Computed values

| Crystal | Space group | Case | Theory | Result | experiment |
|---|---|---|---|---|---|
| Ti2Pd3In | No. 164 | Zn_Pd (next to 1 In, 6 Pd and 7 Ti), 1 in 18 | HSE06 | density of states within about 0.4 eV of the Fermi level 0.548 states/eV per atom | - |
| Ca2ZnSi | Fm-3m | - | WC | density of states within about 0.4 eV of the Fermi level 0.304 states/eV per atom | - |
| Pd3Se4 | C2/m | - | r²SCAN | density of states within about 0.4 eV of the Fermi level 0.482 states/eV per atom; shear modulus (Hill average) 23.92 GPa; Young's modulus (Hill average) 65.22 GPa; Poisson's ratio (Hill average) 0.363; longitudinal speed of sound in a polycrystal 3.822 km/s; transverse speed of sound in a polycrystal 1.770 km/s | - |
| Rh3In4 | No. 166 | neutral In_i, 28-atom cell | PBEsol | density of states within about 0.4 eV of the Fermi level 0.371 states/eV per atom | - |
| Sr2AgCu3Sb4 | No. 115 | - | HSE06 | density of states within about 0.4 eV of the Fermi level 0.267 states/eV per atom | - |
| WTi2SiC4 | No. 6 | B_C (next to 1 Si, 2 Ti and 1 W), 1 in 16 | PBEsol | density of states within about 0.4 eV of the Fermi level 0.338 states/eV per atom | - |
| Ca2ZnNAs | No. 123 | Si_As, 1 in 6 | BEEF-vdW | density of states within about 0.4 eV of the Fermi level 0.128 states/eV per atom | - |
| CsCl-type CoFe | - | - | WC | density of states within about 0.4 eV of the Fermi level 0.872 states/eV per atom; spin polarisation near the Fermi level -64.07 %; largest spin moment on one atom 2.799 μB | ordered moment = 2.9 μB (for Fe) |
| Ba2AgZn4Ge3 | No. 115 | neutral V_Zn (site 1 of 3), 40-atom cell | rev-vdW-DF2 | density of states within about 0.4 eV of the Fermi level 0.383 states/eV per atom | - |
| Mg2RhIn3 | No. 51 | neutral V_In (8-fold site), 24-atom cell | HSE06 | density of states within about 0.4 eV of the Fermi level 0.346 states/eV per atom | - |
| Nb14MoRh | No. 123 | - | PBEsol | density of states within about 0.4 eV of the Fermi level 1.019 states/eV per atom | - |
| ScCu5Ga6Si | No. 1 | far pair | vdW-DF3-opt1 | density of states within about 0.4 eV of the Fermi level 0.279 states/eV per atom | - |
| ScAuAl | No. 190 | neutral Al_Sc, 36-atom cell | PBEsol | density of states within about 0.4 eV of the Fermi level 0.452 states/eV per atom | - |
| CaLaY2Ru | No. 123 | neutral V_Y (site 1 of 2), 30-atom cell | PBEsol | density of states within about 0.4 eV of the Fermi level 1.008 states/eV per atom | - |
| ordered Ba0.5Ca0.5O10 | No. 139 | - | GAM | density of states within about 0.4 eV of the Fermi level 0.859 states/eV per atom | - |
| Ca2Ni3P4 | No. 115 | neutral V_Ni (site 2 of 3), 36-atom cell | HSE06 | density of states within about 0.4 eV of the Fermi level 0.351 states/eV per atom | - |